DFT results

Task: estimate the MS-PBEl result for the (110) surface of HfTaAg (space group P4/nmm) (14.4 Å film).
Answer: workfunction 4.3 eV

Q: What does HSE12s give for the (100) HfMoN₂ surface (space group Pnma, orthorhombic) (13.6 Å thin film)?
A: The mean density of states in a window of roughly ±0.2 eV centred on E_F is 0.247 states/eV per atom.